DFT results

decomposition step of surface-bound cyclic CH(O)CH2CHCHCHCHCH2CH to cyclic C(O)CH2CHCHCHCHCH2CH plus adsorbed H on Cu(111) by optB88-vdW//rev-vdW-DF2 (remark: not checked against measurements) -> reaction energy with each species adsorbed separately -0.29 eV
the reaction Ir(CF3C(O)CC(CF3)O)(CO)2* → Ir(CO)2* + CF3C(O)CC(CF3)O* on Ir(211) by rev-vdW-DF2 (remark: this method puts whole depositions too far uphill) -> reaction energy with each species adsorbed separately -0.93 eV
splitting of surface-bound CH3CH(CH)NCHCH into surface-bound CH3C(CH)NCHCH and one hydrogen adatom on the nickel/silicon-terminated (010) face of NiSi (b the shortest axis, c the longest) by RPBE//rev-vdW-DF2 (remark: not checked against measurements) -> reaction energy with each species adsorbed separately -0.30 eV
ScF3(100) at its fivefold site, ligand transfer F* + HCl → Cl* + HF, which hands Cl to a top Sc atom (originally bonded to 5 F), 1.62 nm² cell by ωB97M-V//r²SCAN+rVV10 (remark: not checked against measurements) -> energy change of reaction, separated reactants to products after desorption -0.01 eV, final-state energy before desorption, relative to the separated reactants -0.43 eV, desorption energy of the volatile product 0.42 eV